Within PET-OMAD-S (machine-learned potential), BaSr4Zn (P4/mmm) is found to have a volume of 44 Å³ per atom. Within r²SCAN+D3(BJ), gallium substituting for aluminum in TiCuAl (Imma) (on 1 of 12 sublattice sites) (remark: doubtful: it includes the strain energy of another functional's geometry) is found to have a substitution energy of -0.1 eV. A neutral bromine antisite on the chlorine site in a sheet of ZrBrCl (supercell size: 36 atoms) was studied in SCAN+rVV10 (remark: doubtful), where its ionization potential equals 4.1 eV. Within PBEsol+DMFT, a (010)-oriented surface of Ni5Ge (Cmmm) (10.4 Å thick layer) is found to have a largest lasting moment of a d shell in the paramagnet of 0.324 μB, a largest instantaneous moment of a d shell of 1.015 μB and a mass enhancement of the quasiparticles of 1.996. Within DFT-r2SCAN, lead substituting for tin in Na2CoSnO4 (P2/m) (on 1 of 4 sublattice sites) is found to have a lattice constant a of 5.476 Å, a lattice constant b of 3.144 Å, a lattice constant c of 5.668 Å, a mean distance from the doped site to its 6 nearest neighbours of 2.200 Å and a change in volume per atom of 1.469 %. MgCo6AsP3 (P-6m2) was studied in DFT-r2SCAN, where its lattice constant a equals 6.597 Å and its lattice constant c equals 3.367 Å. Within DFT-PBEsol, a (110)-oriented surface of Ta2MnRu (P4/mmm) (4.3 Å thick layer) is found to have a surface energy of 2.7 J/m². A neutral N interstitial in Mo2Ir3Rh3 (P-6m2) (24-atom cell) was studied in DFT-r2SCAN, where its largest shift of a host atom equals 0.137 Å. Within DFT-PBEsol, a (101) thin film of ZrCo2Ni4 (about 11 Å thick, orientation given in the ordered crystal's axes, with gold in place of the outermost nickel) is found to have a density of states within about 0.2 eV of the Fermi level of 0.955 states/eV per atom, a spin polarisation near the Fermi level of -43.53 % and a largest spin moment on one atom of 1.576 μB. Within DFT-r2SCAN, ScHf5N5 (P-1) is found to have a lattice constant a of 4.534 Å, a lattice constant b of 5.531 Å and a lattice constant c of 6.369 Å. The (100) surface of Cr3Rh7 (C2/m) (13.2 Å film) was studied in DFT-PBEsol (remark: not the ground state), where its density of states within about 0.2 eV of the Fermi level equals 1.246 states/eV per atom, its spin polarisation near the Fermi level equals 33.08 % and its largest spin moment on one atom equals 2.735 μB. Within MACE-MPA-0+D3(BJ) (machine-learned potential), Sn3S4Se2 (R3) is found to have an elastic constant C44 of 11.63 GPa and a Poisson's ratio (Hill average) of 0.240. Within rVV10, iron substituting for boron in h-BN (P63/mmc) (on 1 of 24 sublattice sites) is found to have a net spin moment of the cell of 5 μB and a largest spin moment on one atom of 3.332 μB. Within HISS, a neutral tin vacancy defect in Pt9AlSn2 (P4/mmm) (supercell size: 24 atoms) is found to have a density of states within about 0.4 eV of the Fermi level of 0.474 states/eV per atom. Within DFT-r2SCAN, a neutral nickel antisite on the indium site in Ti2Pd2Ni2InAl (P-4m2) (supercell size: 32 atoms) is found to have a mean outward shift of the defect site's first shell of neighbours of -0.085 Å and a largest shift of a host atom of 0.201 Å. Within HISS, a (001) thin film of Co2PtNi2 (thickness ≈ 8 Å, indexed as {110} in the underlying tetragonal cell, Mn substituted for the outermost Co) is found to have a net magnetic moment of 1.8 μB per atom. A neutral mercury vacancy defect (next to 4 S) in Hg2Zn5S6Se (P1) (28-atom cell, chemical potentials of the pure elements) was studied in PBEsol+D3(BJ) (remark: doubtful: it includes the strain energy of another functional's geometry), where its formation energy equals 2.9 eV. A (100)-oriented surface of Zr5In (Cmmm) (8.8 Å thick layer) was studied in DFT-r2SCAN, where its density of states within about 0.2 eV of the Fermi level equals 1.297 states/eV per atom. gamma-H4NI was studied in HSE06+D3, where its lattice constant a equals 6.123 Å and its lattice constant c equals 4.415 Å. When it is measured, a = 4.315 Å (tetragonal CsCl type, below -42 C). Within HSE03, Ge5Te6 (C2/m) is found to have a density of states within about 0.4 eV of the Fermi level of 0.472 states/eV per atom. Within DFT-PBEsol, tellurium substituting for bromine (next to 1 Fe) in Cs3FeBr5 (I4/mcm) (on 1 of 20 sublattice sites) is found to have a substitution energy of 1.8 eV. Within rVV10, an ultrathin sheet of SnZrBr6 (C2/m) (1-layer) is found to have an electron affinity of 4.5 eV. Within DFT-r2SCAN, SnSi3CGe3 (R3m) is found to have a lattice constant a of 3.831 Å and a lattice constant c of 37.63 Å. The (101) surface of HfGeO4 (I41/a) (13.2 Å film) was studied in DFT (LDA), where its ionization potential equals 6.5 eV. Within rev-vdW-DF2, Zr2VSe6 (R-3) is found to have a density of states within about 0.4 eV of the Fermi level of 0.476 states/eV per atom, a spin polarisation near the Fermi level of 63.90 % and a largest spin moment on one atom of 1.207 μB. Within DFT-HSE06, Ba3Sr3TiO8 (C2/m) (remark: doubtful) is found to have a hole mass (harmonic mean over directions) of 0.975 m_e. Within r²SCANh, Co2B2O5 (P-1) is found to have a calculated widest gap near the Fermi level of 3.323 eV, a calculated gap between filled and empty levels of 3.323 eV and a largest spin moment on one atom of 2.694 μB. Within DFT-r2SCAN, palladium substituting for platinum in PtTe5 (Cmmm) (on 1 of 6 sublattice sites) is found to have a lattice constant a of 4.050 Å, a lattice constant b of 15.30 Å, a lattice constant c of 6.119 Å, a mean distance from the doped site to its 6 nearest neighbours of 2.890 Å and a change in volume per atom of -0.232 %. Ag2In2TeSe3 (C2) was studied in DFT-PBEsol, where its bulk modulus equals 51 GPa. Within PET-OMat-S (machine-learned potential), a (110)-oriented surface of SrAu2Ge2 (P4/nmm) (4.4 Å thick layer) is found to have a surface energy of 0.6 J/m². A (10-10)-oriented surface of ScPd2Sn (P63/mmc) (3.9 Å thick layer) was studied in DFT-r2SCAN, where its calculated band gap equals 0.0 eV. When bulk ScPd2Sn (BiF3 type, Fm-3m) is measured, the band gap is 0 eV (a metal, no gap). Si substituting for O in rutile VO2 (P42/mnm) (25% Si) was studied in DFT-r2SCAN, where its density of states within about 0.4 eV of the Fermi level equals 0.414 states/eV per atom, its spin polarisation near the Fermi level equals 45.84 %, its net spin moment of the cell equals 2.043 μB and its largest spin moment on one atom equals 1.404 μB.